hexagonal hafnium germanide (Hf5Ge3) (P6_3/mcm, no. 193); DFT-HSE06; mean density of states in a window of roughly ±0.4 eV centred on EF 0.369 states/eV per atom
rhombohedral intermetallic Ta6Ru7 (R-3m, no. 166), V_Ta^{0} (16-fold site), 52 atoms/cell; SCAN+rVV10; mean density of states in a window of roughly ±0.4 eV centred on EF 1.048 states/eV per atom